Simulation summary

Within r²SCAN on HSE06 geometries, O-site N paired with a Mg-site vacancy in MgO (magnesium monoxide) in Fm3̄m (charge 0, spin 1/2, about Cs symmetry, nucleus: Mg with 5 O at 2.03 to 2.16 Å and 1 N at 2.21 Å, 2.21 Å from the atom with the most spin, mean of 2 alike) (remark: this charge is never the stable one) is found to have a ²⁵Mg nuclear quadrupole coupling constant of 3.05 MHz and a site spin magnetisation (Voronoi-cell integration) of -0.003 electrons.